- TiVGe4 (F222), (110) surface, 4.3 Å film: DFT-LDA work function Φ 4.66 eV
- Re2C (P63/mmc), neutral C vacancy, 24-atom cell: r²SCAN density of states N(E) averaged over approximately EF ± 0.4 eV 0.351 states/eV per atom
- Pd2Si (dipalladium silicide) (P31m, No. 157), neutral palladium-site vacancy (4-fold site), periodic cell with 27 atoms: DFT-LDA average outward displacement of the defect's nearest neighbors -0.072 Å, maximum host-atom displacement 0.234 Å
- (100)-oriented Ag2HgSiTe4 surface (I-42m, No. 121), 12.6 Å slab: GGA-PBEsol E_vac − E_CBM 4.53 eV
- anti-CdCl2-type Cs2O (R-3m), (11-20) surface, 6.2 Å film: GGA-PBEsol VBM depth below vacuum 2.41 eV
- K3Ba (Fm-3m, No. 225): LDA (VWN) (remark: doubtful: it includes the strain energy of another functional's geometry) enthalpy of mixing ΔH_mix with respect to pure Im-3m potassium and Im-3m barium 134.2 meV/atom
- (11-20)-oriented ordered Ga0.5Al0.5N surface (P3m1, No. 156), 7.9 Å slab: GGA-PBEsol E_vac − E_CBM 3.61 eV
- Ga3Al2InN6 (P31m): r²SCAN volume 11.6 Å^3/atom
- Mg2ScGa3O8 (Cm, No. 8), lead-on-gallium substitution (site 3 of 3), on 1 of 6 sublattice sites: DFT-LDA (remark: doubtful) total spin magnetic moment of the cell 0.015 μ_B, largest local spin magnetic moment μ_spin 0.006 μ_B
- Re (rhenium) (P6_3/mmc, No. 194), (0001)-oriented surface, 4.5 Å slab: GGA-PBE surface formation energy 2.64 J/m2
- (100)-oriented ordered Ta0.5Nb0.5P surface (Imm2, No. 44), 5.0 Å slab: GGA-PBEsol surface formation energy 3.02 J/m2
- ordered Sn0.375Si0.125Ge0.5 (P-43m, No. 215): GFN1-xTB (tight binding) volume 26.7 Å^3/atom
- (111)-oriented YSn3 surface (Pm-3m, No. 221), 10.6 Å slab: RPBE (remark: doubtful) density of states N(E) averaged over approximately EF ± 0.2 eV 0.583 states/eV per atom
- RhTe2 (Pa-3), (001) surface, 6.4 Å film: GGA-PBEsol work function Φ 4.62 eV
- HfNbAl6 (C2/m): GGA-PBE lowest Γ-point phonon frequency excluding acoustic modes (imaginary reported as negative) 134.9 cm⁻¹
- BNbO4 (I41/amd), neutral Nb vacancy, 36-atom cell: GGA-PBE average outward displacement of the defect's nearest neighbors 0.103 Å, maximum host-atom displacement 0.112 Å